fluorite-type SrF2: theory against experiment

Lattice constant a: calculated: AM05 5.795 Å; PBE0 5.807 Å; PBE 5.857 Å; HSE06+D3 5.756 Å; LDA 5.664 Å; rVV10 5.825 Å; HSE06 5.811 Å; vdW-DF-cx 5.792 Å; revTPSS 5.815 Å; PBEsol 5.764 Å; vdW-DF2 5.911 Å; RPBE 5.964 Å; r²SCANh 5.781 Å; r2SCAN 5.797 Å | expt.: 5.804 Å (cubic, X-ray powder diffraction); 5.78 Å; 5.8 Å (300 K)
Grüneisen parameter at 300 K: calculated: r2SCAN 1.601; PBEsol 1.683; PET-OMAD-S (machine-learned potential) 1.76; LDA 1.596 | expt.: 1.62 (fluorite, thermal expansion data); 1.637 (fluorite, 295 K)
Young's modulus: calculated: LDA 98.96 GPa; r2SCAN 92 GPa; r²SCANh 93.2 GPa; r²SCAN+rVV10 93.8 GPa; PBE0 89.4 GPa; HSE06 88.8 GPa; PBE 81.8 GPa; revPBE+D3 79.2 GPa; r²SCAN+D3 93.3 GPa; rVV10 86.8 GPa; MACE-MPA-0 (machine-learned potential) 86.37 GPa; MS2 94.3 GPa; PBEsol 89.44 GPa; OFR2 102 GPa | expt.: 89 GPa; 89.1 GPa (300 K, Hill average of single-crystal elastic constants); 90 GPa (cubic, polycrystal, 293 K, isotropic average from single-crystal data)